Simulation summary

formula	space group	case	method	remark	result
diamond cubic Si	Fd-3m	nearest-neighbor Sn(Si)–H(i) pair, spin magnetic moments of 0 and 1 μB in charge states +1 and 0, respectively, metastable in charge state +1	HISS	one charge is never the lowest (negative U); such barriers missed their lab check, and real ones can be far lower	classical capture barrier from the configuration-coordinate curves (hole capture at charge 0) 0.02 eV; Marcus capture barrier (hole capture at charge 0) 0.00 eV
monoclinic HfO2	P2_1/c	Hf(i) center, total spin moment of 0 μB in the +4 charge state and 1 μB in the +3 charge state	HSE06 hybrid DFT	an unsure charge correction; from an extrapolated curve; such barriers missed their lab check, and real ones can be far lower	classical capture barrier from the configuration-coordinate curves (electron capture at charge +4) 0.87 eV